Simulation summary

Calculations on Ca$_{7}$Ag$_{2}$Au$_{2}$ (space group Imm2) with DFT-r2SCAN yield a states at the Fermi level of 0.67 per eV per atom.
With DFT-r2SCAN, we obtain for Zr$_{2}$SiP$_{3}$ (space group P$\bar{4}$m2) a states at the Fermi level of 0.27 per eV per atom.
Calculations on V$_{2}$FePd$_{5}$ (space group Pbam) with DFT-r2SCAN yield a states at the Fermi level of 0.64 per eV per atom.
With DFT-r2SCAN, we obtain for Zr$_{2}$ZnGa$_{3}$ (space group Fmmm) a states at the Fermi level of 0.28 per eV per atom.
With DFT-r2SCAN, we obtain for Hf$_{3}$Ni$_{3}$PdAs$_{4}$ (space group Pm) a states at the Fermi level of 0.12 per eV per atom.
With DFT-r2SCAN, we obtain for TaVPt$_{2}$ (space group Cmmm) a states at the Fermi level of 0.52 per eV per atom.
Calculations on Ta$_{2}$Mn$_{3}$Ir (space group R$\bar{3}$m) with DFT-r2SCAN yield a states at the Fermi level of 0.83 per eV per atom.
Calculations on Co2CrTe6 (space group R3) with DFT-r2SCAN yield a states at the Fermi level of 0.62 per eV per atom.
With DFT-r2SCAN, we obtain for YSc$_{2}$InC (space group P4/mmm) a states at the Fermi level of 0.085 per eV per atom.
With DFT-r2SCAN, we obtain for Ba$_{2}$MgNbO$_{6}$ (space group Fm$\bar{3}$m) a states at the Fermi level of 0.46 per eV per atom.
Calculations on V$_{3}$WFe$_{2}$ (space group P4/mmm) with DFT-r2SCAN yield a states at the Fermi level of 0.71 per eV per atom.
With DFT-r2SCAN, we obtain for Ni$_{3}$Pd$_{12}$Zn (space group P4/mmm) a states at the Fermi level of 1.20 per eV per atom.
With DFT-r2SCAN, we obtain for HfTaCu$_{2}$Ge$_{4}$ (space group P4mm) a states at the Fermi level of 0.17 per eV per atom.
Calculations on LaMg$_{2}$P$_{2}$ (space group P$\bar{3}$m1) with DFT-r2SCAN yield a states at the Fermi level of 0.33 per eV per atom.
Calculations on Zr$_{5}$Fe$_{4}$Ag (space group P4/mmm) with DFT-r2SCAN yield a states at the Fermi level of 0.54 per eV per atom.
With DFT-r2SCAN, we obtain for AlZr$_{4}$S$_{8}$ (space group F$\bar{4}$3m) a states at the Fermi level of 0.33 per eV per atom.
With DFT-r2SCAN, we obtain for Ba$_{5}$Rh$_{3}$ (space group P6$_{3}$/mcm) a states at the Fermi level of 0.56 per eV per atom.
With DFT-r2SCAN, we obtain for CrZn$_{2}$Ga (space group P4/mmm) a states at the Fermi level of 0.28 per eV per atom.
Calculations on NiAl$_{14}$ (space group P4$_{2}$/mnm) with DFT-r2SCAN yield a states at the Fermi level of 0.40 per eV per atom.
With DFT-r2SCAN, we obtain for Ni$_{10}$GeB$_{3}$ (space group Fm$\bar{3}$m) a states at the Fermi level of 0.32 per eV per atom.
Calculations on BaMg3Pt (space group Pm-3m) with DFT-r2SCAN yield a states at the Fermi level of 0.46 per eV per atom.
With r2SCAN+rVV10, we obtain for Zr$_{4}$TiTe$_{8}$ (space group R$\bar{3}$m) a states at the Fermi level of 0.45 per eV per atom.
Calculations on Zr2AgN (space group Cmcm) with DFT-r2SCAN yield a states at the Fermi level of 0.36 per eV per atom.
With DFT-r2SCAN, we obtain for NiPt2Ag (space group R3m) a states at the Fermi level of 0.69 per eV per atom.
Calculations on Y$_{6}$CoZn$_{5}$ (space group Immm) with DFT-r2SCAN yield a states at the Fermi level of 0.70 per eV per atom.
With DFT-r2SCAN, we obtain for Ti$_{2}$TaGe$_{2}$ (space group P4/mbm) a states at the Fermi level of 0.43 per eV per atom.
With DFT-r2SCAN, we obtain for Sc3ZnC4 (space group Immm) a states at the Fermi level of 0.23 per eV per atom.
Calculations on Y3NiGa3Ge2 (space group P-62m) with DFT-r2SCAN yield a states at the Fermi level of 0.44 per eV per atom.
With r2SCAN+rVV10, we obtain for Ca3AuSn3Bi2 (space group P-62m) a states at the Fermi level of 0.45 per eV per atom.
With DFT-r2SCAN, we obtain for TaNbNiPd (space group P4mm) a states at the Fermi level of 0.53 per eV per atom.
Calculations on Y2Mg3Cu (space group P63/mmc) with DFT-r2SCAN yield a states at the Fermi level of 0.89 per eV per atom.
With DFT-r2SCAN, we obtain for Ba$_{6}$Pd$_{2}$S (space group P2$_{1}$/c) a states at the Fermi level of 0.71 per eV per atom.